Computed values

Q: What does a photodiode's simulation (drift-diffusion, with HSE06's gap and AMSET on r2SCAN's bands) give for ZnK2O2 (Ibam) (wavelength: 320, thickness: 2000, diameter: 50, bias: 3, gap: HSE06, bands: semilocal)?
A: The QE (λ = 320 nm) is 94 %.